{"compound": "chalcopyrite BeGeAs2", "method": "DFT (r2SCAN)", "bulk modulus K [GPa]": 77}
{"compound": "strontium yttrium fluoride SrY2F8", "space_group": "No. 12", "method": "DFT-PBEsol", "ΔH_f [eV/atom]": -4.11}